{"formula": "amorphous In21.8Sn8.9Si6.3O63", "xc": "r²SCAN", "remark": "a learned potential made the glass", "static dielectric constant": 13.337}
{"formula": "amorphous Al20.9Y15.4Si3.1O60.6", "xc": "r²SCAN", "remark": "a learned potential made the glass", "static dielectric constant": 11.815}
{"formula": "amorphous Si55Ca36Mg9 oxide", "xc": "r²SCAN", "remark": "a learned potential made the glass", "static dielectric constant": 7.930}
{"formula": "amorphous Hf23.3Al13.7O54.8N8.2", "xc": "r²SCAN", "remark": "a learned potential made the glass", "static dielectric constant": 17.558}
{"formula": "amorphous Al34.9Sc7.2O47.5N10.4", "xc": "r²SCAN", "remark": "a learned potential made the glass", "static dielectric constant": 10.351}
{"formula": "amorphous Ta16.5Zr14.1O69.4", "xc": "r²SCAN", "remark": "a learned potential made the glass", "static dielectric constant": 22.092}
{"formula": "amorphous Si67La26Al7 oxide", "xc": "r²SCAN", "remark": "a learned potential made the glass", "static dielectric constant": 8.505}
{"formula": "amorphous Si57Mg37Ge6 oxide", "xc": "r²SCAN", "remark": "a learned potential made the glass", "static dielectric constant": 6.422}
{"formula": "amorphous Ge30Te38Se32", "xc": "r²SCAN", "remark": "a learned potential made the glass", "static dielectric constant": 14.631}
{"formula": "amorphous Si82B13Al5 oxynitride with 56% N", "xc": "r²SCAN", "remark": "a learned potential made the glass", "static dielectric constant": 6.333}
{"formula": "amorphous Ga64In36 oxide", "xc": "r²SCAN", "remark": "a learned potential made the glass", "static dielectric constant": 13.042}
{"formula": "amorphous Al28Mg9.5Si3.7O58.8", "xc": "r²SCAN", "remark": "a learned potential made the glass", "static dielectric constant": 8.161}
{"formula": "amorphous Ta66Bi14La12Zr8 oxide", "xc": "r²SCAN", "remark": "a learned potential made the glass", "static dielectric constant": 22.668}
{"formula": "amorphous germanium-selenium-sulfur (36 at.% Ge, 42 at.% Se and 22 at.% S)", "xc": "r²SCAN", "remark": "a learned potential made the glass", "static dielectric constant": 8.539}
{"formula": "amorphous In27.6Zn15.5O56.9", "xc": "r²SCAN", "remark": "a learned potential made the glass", "static dielectric constant": 15.804}
{"formula": "amorphous Si78Y22 oxynitride with 78% N", "xc": "r²SCAN", "remark": "a learned potential made the glass", "static dielectric constant": 11.459}
{"formula": "amorphous Zr24.2Si4.4Ti3.4Al1.7O66.4", "xc": "r²SCAN", "remark": "a learned potential made the glass", "static dielectric constant": 20.826}
{"formula": "amorphous Nb19.5Ti10.5O69.9", "xc": "r²SCAN", "remark": "a learned potential made the glass", "static dielectric constant": 26.594}
{"formula": "amorphous Si21.6Li14.5Al5.4O58.5", "xc": "r²SCAN", "remark": "a learned potential made the glass", "static dielectric constant": 5.833}
{"formula": "amorphous La21.8Si15.2O63", "xc": "r²SCAN", "remark": "a learned potential made the glass", "static dielectric constant": 16.395}
{"formula": "amorphous In47Si30Sn23 oxide", "xc": "r²SCAN", "remark": "a learned potential made the glass", "static dielectric constant": 11.077}
{"formula": "amorphous Hf61Zr32Y7 oxide", "xc": "r²SCAN", "remark": "a learned potential made the glass", "static dielectric constant": 20.336}
{"formula": "amorphous tin-germanium-tellurium-selenium (14 at.% Sn, 23 at.% Ge, 32 at.% Te and 31 at.% Se)", "xc": "r²SCAN", "remark": "a learned potential made the glass", "static dielectric constant": 23.759}
{"formula": "amorphous silicon-selenium (38 at.% Si and 62 at.% Se)", "xc": "r²SCAN", "remark": "a learned potential made the glass", "static dielectric constant": 6.023}
{"formula": "amorphous Ta22.5Sr10.6O66.9", "xc": "r²SCAN", "remark": "a learned potential made the glass", "static dielectric constant": 17.000}
{"formula": "amorphous La16.7Si14.2B10.8O35.6N22.7", "xc": "r²SCAN", "remark": "a learned potential made the glass", "static dielectric constant": 14.731}
{"formula": "amorphous Zn21.4In9.2Ga7.6W3.8O58", "xc": "r²SCAN", "remark": "a learned potential made the glass", "static dielectric constant": 13.937}
{"formula": "amorphous N55Si45 at 2.443 g/cm³", "xc": "r²SCAN", "remark": "a learned potential made the glass", "static dielectric constant": 7.375}
{"formula": "amorphous Sn19.7Ga9.1Zn9.1O62.1", "xc": "r²SCAN", "remark": "a learned potential made the glass", "static dielectric constant": 13.377}
{"formula": "amorphous Al27.7Si6.1Zr4.2O62", "xc": "r²SCAN", "remark": "a learned potential made the glass", "static dielectric constant": 8.752}
{"formula": "amorphous Al45Ti30Hf25 oxide", "xc": "r²SCAN", "remark": "a learned potential made the glass", "static dielectric constant": 15.333}
{"formula": "amorphous Hf17.6Ti9.3Al7.6O65.4", "xc": "r²SCAN", "remark": "a learned potential made the glass", "static dielectric constant": 18.428}